MgCd₂Be₂Te₅ in I-4m2 by r²SCAN+D3(BJ) → average electronic part of the relative permittivity 6.720, n_avg (long-wavelength limit, mean over directions) 2.592, birefringence Δn (n_e − n_o) 0.018
Y₂S₂Te in P-3m1 by DD-PBE0 → computed direct gap E_g,dir 2.761 eV
LiYRhSb in F-43m by PBEsol+DMFT → maximum dynamically screened moment of a d shell in the paramagnetic state 0.000 Bohr magnetons, highest instantaneous on-site magnetic moment of the d electrons 1.136 Bohr magnetons
CdHgS₂ in I-42d, (100) in-plane biaxial strain of +1.5% by HSE06 hybrid DFT → min. optical phonon freq. at Γ (imag. as negative) 35.05 cm-1
Rb₂AuI in R-3m by SG4 → average volume per atom 46.2 Å3/atom
Al₆Si₅ in R-3c, in the Al₆Ge₅ lattice by r²SCANh → computed bandgap 1.14 eV
Ba₂Al₇Sn in P-4m2 by AM05 → average volume per atom 23.8 Å3/atom
Cr₂MoRh₉ in P-3m1 by DFT (PBEsol) → magnetization M 0.24 μB/atom
Cr₂Ir in Cmcm, [100], [010] shear strain component = +2.25% by PET-OMat-S (machine-learned potential) → strain energy per atom 2.444 meV atom⁻¹, shear stress 2.728 GPa
Sr₆Bi₃IBr₂ in C2/m by HSE06 hybrid DFT → computed bandgap 1.30 eV
SrLaZn2Ga2 in P-3m1 by r2SCAN meta-GGA → ρ_0λ along c 18.92 10⁻¹⁶ Ω m²
NiSi₂P₃ in Imm2, +3% uniaxial deformation along [100] by DFT-LDA (remark: doubtful) → strain energy per atom 6.683 meV atom⁻¹
ScNaSe₂ in R3m, in the ScAgSe₂ lattice by r2SCAN meta-GGA → computed bandgap 1.91 eV
Mg₃HgS₂Te₂ in P3m1 by PET-OMat-S (machine-learned potential) → formation enthalpy -0.86 eV atom⁻¹
Mg₂Zn₃O₅ in Cm by DFT (PBEsol) → min. optical phonon freq. at Γ (imag. as negative) 105.2 cm-1, average electronic part of the relative permittivity 4.062, n_avg (long-wavelength limit, mean over directions) 2.015
RbAgF₅ in C2/m by r2SCAN meta-GGA → formation enthalpy -1.69 eV atom⁻¹
Ta₄W in R-3m by r2SCAN meta-GGA → D_calc 17.19 g/cm3, average nearest-neighbour interatomic distance 2.790 Å, a-axis length 4.627 Å, unit-cell parameter c 14.19 Å, average of the 8 shortest interatomic distances from the W site 2.808 Å
Cd₂HgS₂Se in P1 by HSE06 hybrid DFT → formation enthalpy -0.50 eV atom⁻¹
CaMgTi₄O₈ in Amm2 by r2SCAN meta-GGA → formation enthalpy -3.14 eV atom⁻¹
NbSi2C3 in P63mc by DFT-LDA → average volume per atom 11.3 Å3/atom
Pd, +1.6% uniaxial deformation along [111] by DFT (PBEsol) → ρ_ph(300 K) in the ab plane 7.790 uOhm cm, c-axis resistivity due to electron-phonon scattering at 300 K 8.531 uOhm cm, λ 0.334, mean free path of electrons at 300 K 7.615 nm [lab value: unstrained Pd (Fm-3m): resistivity = 11 μΩ cm (bulk value), resistivity = 10.8 μΩ cm (293 K)]
SrTiF5 in C2/c by r²SCAN+rVV10 → average volume per atom 16.3 Å3/atom
tetragonal perovskite BaTiO₃, (110) in-plane biaxial strain of -2.4% by r2SCAN meta-GGA (remark: doubtful: two programs disagree under PBEsol) → distance from titanium to the closest atom in its first coordination shell 1.851 Å, distance from titanium to the furthest atom in its first coordination sphere 2.163 Å
ZrNb₂Mo₃ in P4/mmm by PET-OMAD-S (machine-learned potential) → G_H 41.36 GPa, VRH-averaged elastic modulus E 115.0 GPa, elastic stiffness coefficient c11 269.1 GPa, elastic stiffness coefficient c12 132.4 GPa, elastic stiffness coefficient c13 125.1 GPa, elastic stiffness coefficient c33 261.5 GPa
BaSr2S3 in P-3m1 by HSE06 hybrid DFT → computed bandgap 3.26 eV
MgYSn₂ in P4/mmm by r²SCAN-L → formation enthalpy -0.46 eV atom⁻¹
AgSbTe in C2/m by r²SCAN+D4+SOC → formation enthalpy -0.03 eV atom⁻¹
KNa2TlBrCl3 in Pm by SevenNet-0 (machine-learned potential) → average volume per atom 29.1 Å3/atom
Hf₃In₂Al in P4/mmm by HSEsol → average volume per atom 20.0 Å3/atom
Ti₄Bi₂Sb₅As in Amm2, (010) in-plane biaxial strain of -2.4% by r²SCAN+D3(BJ)-ATM → DOS near E_F (about ±0.4 eV) 0.367 states/eV per atom, strain energy per atom 15.79 meV atom⁻¹, half-trace of the in-plane stress tensor (compression negative) -5.120 GPa
PbGe3 in C2/m by PET-OMAD-S (machine-learned potential) → formation enthalpy 0.18 eV atom⁻¹
In₄PAs₂Sb in P-4m2 by M11 → computed direct gap E_g,dir 4.294 eV